[DFT-r2SCAN] low-density amorphous InGaZnO4 (4.75 g/cm³), Ga atom (bonded to 4 O; 3.52 Å from the defect) at an O vacancy (charge +2; the missing O was bonded to 1 In and 2 Ga; nearest metals Ga at 1.9 Å, Ga at 2.0 Å, In at 2.4 Å, Ga at 3.3 Å and Ga at 3.5 Å) (remark: such values missed their lab check; a learned potential made the glass): quadrupole interaction constant C_Q of the ⁷¹Ga nucleus = -35.2 MHz, η (EFG) = 0.62